First-principles data

## the aqueous equilibrium [Ce(C5H7O2)(H2O)6]³⁺ + H2O ⇌ [Ce(C5H7O2)(OH)(H2O)6]²⁺ + H⁺, ligand, in any protonation state: acetylacetonate
ωB97M-V/SMD//B3LYP-D4 with 12 explicit outer waters results
remark: this method missed its lab check; the method's mean absolute error on like measurements is 1.6 log units
acid dissociation exponent at 25 °C: 2.5
Δ_rG° at 25 °C: 14.5 kJ/mol

## formation of neutral [Mg(C2O4)(H2O)4] and H⁺ from the [Mg(C2HO4)(H2O)4]⁺ cation in water, ligand, in any protonation state: oxalate
PBE0-D3(BJ)/SMD//B3LYP-D4 with no outer waters and a literature proton hydration energy results
remark: the same calculation in ωB97M-V/SMD missed its lab check; the method's mean absolute error on like measurements is 4.1 log units
acid dissociation exponent at 25 °C: 1.5